When an interstitial F atom complexed with an interstitial H atom in low quartz (SiO₂) (ground-state structure at each charge state q) is calculated with r²SCAN (remark: the pair may not be bound; not checked against measurements), the transition level (0/2-) above Ev is 5.57 eV, the pressure coefficient of the (0/-2) transition level relative to the valence band maximum is -14 meV/GPa and the pressure coefficient of the depth of the (0/-2) charge transition level below the conduction band edge is 107 meV/GPa.
When Rh(PF₃)₂ → Rh(PF₃) + PF₃ (gas phase) is calculated with r2SCAN-D4//ωB97X-D3(BJ) (remark: not checked against measurements), the BDE(0 K) is 1.81 eV.
When the gas-phase reaction HfBr4 + H2S → HfBr3(SH) + HBr is calculated with ωB97M-V//PBE0-D3(BJ) (remark: not checked against measurements), the reaction enthalpy at 298 K is 64.0 kJ mol⁻¹, the reaction Gibbs free energy at 298 K and 1 bar is 57 kJ mol⁻¹, the reaction Gibbs free energy at 500 K and 1 bar is 52 kJ mol⁻¹ and the reaction Gibbs free energy at 700 K and 1 bar is 47 kJ mol⁻¹.
When reacted acetic acid (split into C2H3O2 (on Zr) and H (on O)) on bare (1̄11) surface of monoclinic ZrO₂ (coverage 0.75 × 10¹⁴ cm⁻²) is calculated with r2SCAN on r2SCAN+rVV10 geometries (remark: other products may be lower), the ΔE_vac relative to the adsorbate-free surface is -0.57 eV.
We ran RPBE//rev-vdW-DF2 on the elementary step CH₃C(O)₂CHC(C)O* + * → CH₃C(CH)(O)O* + CCO* on Ru(101̄1) (remark: not checked against measurements) and found that its energy change of the surface reaction, each species adsorbed on its own is -0.46 eV.
When an O atom (bonded to 2 In, 1 Ga and 1 Zn; 3.16 Å from the defect) at an O vacancy (charge +2; the missing O was bonded to 2 In, 1 Ga and 1 Zn; nearest metals Ga at 2.1 Å, In at 2.4 Å, Zn at 2.6 Å, In at 2.8 Å and Zn at 3.2 Å) in am-InGaZnO₄ is calculated with LAK on r2SCAN geometries (remark: such values missed their lab check; a learned potential made the glass; includes a lasting rearrangement of the glass), the ¹⁷O quadrupole coupling C_Q (eQV_zz/h) is 2.27 MHz.
When a 3-atom Co cluster on the bare, p(2×2)-reconstructed Si(100) surface with buckled dimers (lowest-energy structure lying parallel to the surface) is calculated with r2SCAN+rVV10 (remark: the flat form isn't level), the shortest Co-Co internuclear distance in the cluster is 2.33 Å, the nearest-neighbour distance to surface Si is 2.19 Å, the total Bader charge of the cluster is 0.06 e, the Hirshfeld-partitioned net spin moment on the supported cluster is 6.0 μ_B and the cluster–substrate binding energy excluding the relaxation of the detached cluster (positive = bound) is 7.14 eV.
When a Ti atom occupying a Hf lattice site in o-HfO₂ in #29 is calculated with r2SCAN with HSE06 band edges (remark: the carriers may be the host's own; a charge may not be stable; this method missed its lab check), the maximum stable charge state, q_max is 2 e.
We ran a collision-limit estimate on ωB97M-V//PBE0-D3(BJ) on the gas-phase reaction Ir(C5Me5)(cod) → Ir(C5Me5) + cod (cod: 1,5-cyclooctadiene) (remark: not checked against measurements) and found that its maximum possible log10 k∞ at 200 °C, k∞ in s⁻¹ is -32.1, its maximum possible log10 k∞ at 300 °C, k∞ in s⁻¹ is -22.7 and its maximum possible log10 k∞ at 400 °C, k∞ in s⁻¹ is -16.1.
When a W atom occupying a Cd lattice site in cubic CdS in #216 is calculated with r²SCAN, the Bader charge on W for defect charge state q = +4 is 1.91 e, the Bader charge on W for defect charge state q = +3 is 1.79 e and the Bader charge on W for defect charge state q = +2 is 1.64 e.
When gaseous Si(CH2SiMe3)(OMe)3 (name: trimethoxy(trimethylsilylmethyl)silane) is calculated with binary-encounter-Bethe (BEB) theory on Hartree-Fock orbitals with an ωB97M-V threshold (remark: not checked against measurements), the electron-impact ionization rate constant (Maxwellian EEDF, Te = 2 eV) is 3.9e-16 m³/s, the electron-impact ionization rate constant (Maxwellian EEDF, Te = 3 eV) is 3.9e-15 m³/s, the electron-impact ionization rate constant (Maxwellian EEDF, Te = 5 eV) is 3e-14 m³/s and the electron-impact ionization rate constant (Maxwellian EEDF, Te = 10 eV) is 1.8e-13 m³/s.
When an isolated system of one neutral palladium atom and one neutral tantalum atom (lowest-energy electronic solution found, head-on encounter, energy as ECM) is calculated with scalar-relativistic r2SCAN (remark: not checked against measurements; lacks spin-orbit coupling, which matters here), the closest-approach distance at 1 eV is 1.779 Å, the closest-approach distance at 3 eV is 1.714 Å, the closest-approach distance at 10 eV is 1.580 Å, the closest-approach distance at 30 eV is 1.401 Å and the closest-approach distance at 100 eV is 1.168 Å.
We ran HSE06 on r2SCAN geometries on an O atom (bonded to 3 Ga; 3.01 Å from the defect) at an O vacancy (charge +2; the missing O was bonded to 1 Ga and 2 Zn; nearest metals Zn at 2.4 Å, Zn at 2.6 Å, Ga at 2.8 Å, Ga at 3.4 Å and Ga at 3.4 Å) in a-In–Ga–Zn–O with cation ratio In:Ga:Zn = 1:3:2 (remark: such values missed their lab check; a learned potential made the glass) and found that its ¹⁷O quadrupole coupling C_Q (eQV_zz/h) is 6.47 MHz.
When the reaction cyclo[C(CH2CH3)(O)CHCHCHCH]* → CH3CH2C(O)CHCHCHCH* on Mo(110) is calculated with harmonic transition-state theory on RPBE//rev-vdW-DF2, the log10 kf(200 °C) in s⁻¹ is 4.8, the log10 kf(300 °C) in s⁻¹ is 6.2, the log10 kf(400 °C) in s⁻¹ is 7.2 and the log10 kb(300 °C) in s⁻¹, backward reaction is 2.7.
When Zr3Cu4Si6 in I4/mmm (r2SCAN structure) is calculated with r2SCAN + Boltzmann transport with a constant relaxation time (remark: this method missed its lab check on Hall coefficients for a constant mean free path; so anisotropic that a polycrystal's value can lie far from the mean), the ordinary RH at 295 K (H ∥ a, low-field limit, negative if electron-like) is 6.22 ×10⁻¹⁰ m³/C, the low-field ordinary Hall coefficient RH at 295 K for B ∥ c is 1.99 ×10⁻¹⁰ m³/C and the ordinary Hall coefficient R0 in the weak-field limit at 295 K, averaged over directions (negative for electron-like carriers) is 4.81 ×10⁻¹⁰ m³/C.